r2SCAN+U run on monoclinic CrCoLi4O6 in No. 5 finished: nearest neighbours (Cr–O) = 1.83 Å, nearest neighbours (Co–O) = 1.85 Å, nearest neighbours (Li–O) = 2.01 Å
r2SCAN+U run on pyrochlore V2Tm2O7 finished: nearest neighbours (V–O) = 1.93 Å, nearest neighbours (Tm–O) = 2.14 Å